Simulation summary

1. Sn2SiGeO8 (I-4m2): LDA calculated minimum direct band gap 1.444 eV
2. Al2BPAs2 (P3m1), at p = 9 GPa: revM11 calculated minimum direct band gap 5.858 eV
3. ordered Hf0.5Zr0.5O2 (P-42_1m): DD-RSH-CAM calculated minimum direct band gap 6.627 eV
4. BaHfAs2O8 (C2/m): WC calculated minimum direct band gap 4.226 eV
5. K2BeGeTe4 (I-4), biaxial ε∥ = +1%, (001) plane: rSCAN calculated minimum direct band gap 1.628 eV
6. half-Heusler TaRhSn, +4.5% biaxial (001) strain at constant perpendicular cell length: HSE06 calculated minimum direct band gap 1.725 eV
7. Ag2Al2S2TeSe (P1): HSE06 calculated minimum direct band gap 2.464 eV
8. antifluorite Ca2Sn: mBEEF calculated minimum direct band gap 1.105 eV [observed: Ca2Sn (Pnma): band gap 0.9 eV (298 K, from conductivity slope or optical absorption edge, not stated which)]